Computed values

HSE06 gives neutral V_Sn in SrRhSn in P4/nmm (24-atom host supercell) a density of states within about 0.4 eV of the Fermi energy of 0.550 states/eV per atom.

PBEsol predicts that the (1 1 0) CoPd4Al5 surface in P4/mmm (8.5 Å slab) has a density of states within about 0.2 eV of the Fermi energy of 0.388 states/eV per atom, a spin polarization ratio near the Fermi energy of -7.81 % and a largest local spin magnetic moment μ_spin of 0.505 μB.